With DFT (r2SCAN), we obtain for LaCuIn6 (P4/mmm) an E_f of -0.3 eV per atom.
With r2SCAN+rVV10, we obtain for monoclinic LiBa2NpS6 (C2/m, no. 12) an E_f of -1.7 eV per atom.
Calculations on orthorhombic Li2ZnI3Br (Pmn2_1, no. 31) with r2SCAN+rVV10 yield an E_f of -1.1 eV per atom.
Calculations on orthorhombic Sr2MgCrN4 (Pmmn, no. 59) with DFT (r2SCAN) yield an E_f of -1.0 eV per atom.
With DFT (r2SCAN), we obtain for cubic NaCu3MnSe4 (P-43m, no. 215) an E_f of -0.5 eV per atom.
With r2SCAN+rVV10, we obtain for monoclinic La4ZnSe2S (P2/m, no. 10) an E_f of -1.8 eV per atom.
With r2SCAN+U, we obtain for SrLaVO4 (Cc) an E_f of -3.2 eV per atom.
Calculations on triclinic C17H20F2N4O3S (P1, no. 1) with r2SCAN+rVV10 yield an E_f of -0.2 eV per atom.